Q: What does DFT-HSE06 give for BaAgBiSeS2 in Pm?
A: The calculated band gap is 1.92 eV.

Q: What does DFT-HSE06 give for ScHfZnGa in P4mm?
A: The calculated band gap is 0.00 eV.

Task: estimate the DFT-HSE06 result for Sn7S2Se2Te3 in C2/m (at the lattice parameters of Pb7S2Se2Te3).
Answer: calculated band gap 0.16 eV

Q: What does DFT-PBEsol give for chromium(III) fluoride (CrF3) in R-3c?
A: The calculated band gap is 1.06 eV.

Task: estimate the vdW-DF result for V2MnIr3 in P4/mmm (remark: doubtful).
Answer: calculated band gap 0.00 eV

Q: What does DFT-HSE06 give for Ir3Co in Pm-3m?
A: The calculated band gap is 0.00 eV.

Q: What does DFT-r2SCAN give for Ti2TaGe3 in P2/m?
A: The calculated band gap is 0.00 eV.

Task: estimate the SOGGA11 result for ZrTa3Si4Te4 in I4mm.
Answer: calculated band gap 0.00 eV